Q: What does RPBE give for TiNiSb (space group F4̄3m, cubic)?
A: The spin contribution to the Ti magnetic moment is 0.00 Bohr magnetons.

Q: What does HSEsol give for TiN?
A: The zone-center transverse-optic mode frequency ωTO is 568 cm-1.